DFT results

| formula | case | theory | remark | ⁶⁷Zn C_Q [MHz] |
|---|---|---|---|---|
| amorphous InGaZnO4 | Zn atom (bonded to 4 O at 1.95 to 2.01 Å), defect-free, quenched sample 7 | LAK on r2SCAN geometries | such values missed their lab check; a learned potential made the glass | 21.0 |